First-principles data

* amorphous HfO2 with 6.7×10¹⁴ OH/cm², HfCl4 adsorbed on a full inhibitor layer of imidazole (bound by imidazole + OH* → C3H3N2* + H2O; 3.3 per nm²), supercell area of 1.19 nm²: HSE06-D3(BJ)//r2SCAN+rVV10 (remark: not checked against measurements; one patch of a glass that a learned potential made) molecular ΔE_ads (negative for binding) -2.38 eV